First-principles data

Formula & Symmetry & System & Method & Remark & Result \\
\hline
CF$_{2}$ on the clean (11-20) surface of 4H-polytype SiC & - & coverage 0.93 per nm², reacted: split into CF (on C and Si) and F (on Si), 1 C-F bond opened & ωB97M-V//r²SCAN+rVV10 & the same calculation in r2SCAN+rVV10 missed its lab check; other products may be lower & reactive adsorption energy relative to the gas-phase molecule (negative = exothermic) -4.33 eV \\
formation of [Pt(C$_{2}$H$_{7}$NO)$_{2}$]²⁺ from [Pt(C$_{2}$H$_{7}$NO)(H$_{2}$O)$_{2}$]²⁺ and C$_{2}$H$_{7}$NO with release of 2 H$_{2}$O in aqueous solution & - & ligand, in any protonation state: ethanolamine & ωB97M-V/SMD//B3LYP-D4 with no outer waters & this method missed its lab check; the method's mean absolute error on like measurements is 9.3 log units & base-10 logarithm of the binding constant K at 25 °C 16.9; standard-state reaction Gibbs free energy (25 °C) -96.2 kJ/mol \\
carbon & Fd-3m, #227 & boron on a lattice site paired with magnesium on a lattice site, charge +1, spin 1, about C3v symmetry, nucleus: B with 3 C at 1.53 Å and 1 Mg at 1.87 Å, part of the defect, 3.26 Å from the atom with the most spin & r²SCAN on HSE06 geometries & in a test radical the isotropic part was over 25% off the all-electron value & isotropic ¹¹B hyperfine coupling constant -5.35 MHz; dipolar hyperfine coupling T of ¹¹B (A∥ = a$_{iso}$ + 2T) 0.12 MHz \\
a Ga vacancy near the interface of pseudomorphic Al0.5Ga0.5N on GaN(0001) & - & 1.6 Å into the Al0.5Ga0.5N from interface 1, the Ga face, (0001), of GaN against Al0.5Ga0.5N, at a site bonded to 4 N & HSE06 & one site in one model; this method missed its lab check & A$_{iso}$(14N) of the atom with the highest spin population, q = -1 17.0 MHz \\
transition state in the aqueous oxidation of the Si-Si bond of SiF2-Si on an edge of a ten-atom cage cut from silicon and capped with H, as on a (100) face (a cluster model of silicon) by ClO⁻ & - & 3 further explicit waters, etchant at 1 mol/L, one-step oxidation; at this point: 2 Si-O bonds form, Si-Si breaks and O-Cl breaks & ωB97M-V/SMD//B3LYP-D4 & - & Si-Si Wiberg bond order (bond to the leaving group) 0.91; IAO-derived charge of the silicon center 1.23 e; q$_{IAO}$(leaving Si) -0.03 e; Wiberg bond index of the forming Si–O bond 0.18 \\
reaction Hf(HBr)N* → HfN* + HBr* on Hf/N-terminated HfN(100) & - & - & RPBE//rev-vdW-DF2 & freeing the products takes more than this barrier; a reactant or product has no intact minimum; further bonds break past the saddle & forward activation barrier from the adsorbed reactant 0.18 eV \\
substitutional Si on the C site near the Al$_{2}$O$_{3}$/4H-SiC(0001) interface & - & 5.8 Å into the 4H-SiC from interface 2, the C face, (000-1), of 4H-SiC against Al2O3, at a site bonded to 4 Si & HSE06 & one site in one model; shallow levels aren't counted & thermodynamically stable charge state with E$_{F}$ at the 4H-SiC valence band maximum 1 e; most stable charge state when E$_{F}$ lies at the CBM of 4H-SiC 0.00 e \\
germanium telluride & R3m, #160 & polar rhombohedral structure, in biaxial tension in (0001), equal strains in the plane, free along its normal & r²SCAN & - & small-strain biaxial modulus 92 GPa \\
COOH adsorbate on Rh(211) predosed with 1.7 hfac per square nanometre & - & 1.78 nm² cell, hfac: hexafluoroacetylacetonate & r²SCAN+rVV10//rev-vdW-DF2 & the same calculation in rev-vdW-DF2 missed its lab check on clean surfaces; the layer has a lower arrangement that the search missed; the search may have missed a lower arrangement of the layer; the slab's lower magnetic state isn't used; the clean surface's cell may differ in width & E$_{ads}$ − E$_{ads}$(clean surface), positive if weaker -0.25 eV \\
initially bare Au(111), after adsorbing 1.1 F per nm² & - & 0.87 nm² cell & r²SCAN+rVV10 & - & total number of ruptured back bonds in the cell 0 \\
SiF$_{2}$(CH$_{2}$CH$_{3}$)$_{2}$···Zn(C$_{2}$H$_{5}$)F product complex formed by gas-phase ligand exchange between SiF$_{3}$CH$_{2}$CH$_{3}$ and Zn(C$_{2}$H$_{5}$)$_{2}$ & - & singlet & r²SCAN-D4//ωB97X-D3(BJ) & not checked against measurements & relative enthalpy at 298 K (vs. separated reactants) -6.4 kJ/mol \\
bare Ru(0001) & - & band of the C-C stretch of CH2 bonded to C and two Ru (mixed with the scissor of CH2 bonded to C and two Ru; one mode per cell) at the reacting site after the step Et* → CH2=CH2* + H* (earlier: Et is adsorbed alone), 1.0 nm² cell & r²SCAN+rVV10 & the product may have lower forms & avg. bond length (stretching bonds) 1.449 Å; longitudinal interatomic force constant (Cartesian IFC) of the bond 25.2 eV/Å²; assigned motion's contribution to the vibrational band 57 % \\
amorphous In-Ga-Zn oxide (In:Ga:Zn = 1:3:6) & - & O atom (bonded to 1 Ga and 2 Zn at 1.82 to 1.92 Å), defect-free, quenched sample 7 & LAK on r²SCAN geometries & such values missed their lab check; a learned potential made the glass & electric quadrupole coupling constant C_Q of the O-17 nucleus 5.04 MHz \\
aluminum nitride & - & magnesium-for-aluminum substitution paired with a titanium-for-aluminum substitution, charge -1, spin 1/2, about Cs symmetry, nucleus: Ti with 4 N at 1.90 to 2.09 Å, part of the defect and with the most spin & PBEsol on HSE06 geometries & - & Voronoi spin population of the atom 0.789 electrons \\
single interstitial B atom in a-Hf$_{41}$Si$_{11}$N$_{48}$ & - & relaxed from the largest voids, mean over sites & PBEsol on r²SCAN geometries & the same calculation in r2SCAN missed its lab check; a learned potential made the glass; single hops understate the barrier to diffusion & lowest single-hop migration barrier 0.79 eV; insertion energy at the transition state of the easiest hop, with respect to bulk B 1.30 eV \\
amorphous In-Ga-Zn oxide (In:Ga:Zn = 3:1:1) & - & O atom (bonded to 1 In, 1 Ga and 1 Zn; 2.43 Å from the defect) at interstitial H (charge -1; as H on metal; nearest metals In at 1.8 Å, In at 2.0 Å, Ga at 3.2 Å, Zn at 3.3 Å and Ga at 3.5 Å) & r²SCAN & not checked against measurements; a learned potential made the glass; usually not the lowest form at this charge; without the cell's charged background, about 0.2 eV higher per unit of positive charge; with the core hole its sign may differ & initial-state O 1s core-level binding energy shift relative to the O average in the defect-free film -0.27 eV; O 1s binding energy shift without final-state effects, relative to the same atom in the absence of the defect -0.27 eV \\